DFT results

compound & system & functional & remark & result \\
\hline
InAs:Sb (F-43m, [Sb] = 1.1×10²¹ cm⁻³, 6.25% of the As sublattice) & neutral dopants in a periodic supercell, lattice constants fixed at the undoped r2SCAN+rVV10 values, without SOC & HSE06 on r²SCAN geometries & not checked against measurements & v$_{doped}$/v$_{undoped}$ (conduction band velocity, supercell folding corrected, at the filling level for one electron per dopant) 1; Bloch character of the unfolded conduction band at the filling level for one electron per dopant atom 96 %; proportion of conduction-band wavefunction weight on Sb sites at E$_{F}$ assuming one electron per dopant 2.7 %; projected weight of the undoped conduction band on the atom to be replaced, at the level one electron per dopant would reach 3.0 % \\
the reaction Ru(cymene)(tmm)* → Ru(CH2C(CH)CH2)(cymene)* + H* on Ru(0001) precovered with 3.8 NH per nm² & 1.59 nm² cell, cymene: p-cymene, tmm: trimethylenemethane & harmonic transition-state theory on RPBE//rev-vdW-DF2 & may be too fast, as any rise to the separated fragments isn't counted; the reactant is unbound in this method, so this means little & log₁₀ of the forward rate constant k$_{f}$ (s⁻¹) at 200 °C 13.0; log₁₀ of the forward rate constant k$_{f}$ (s⁻¹) at 300 °C 13.1; log₁₀ of the forward rate constant k$_{f}$ (s⁻¹) at 400 °C 13.1 \\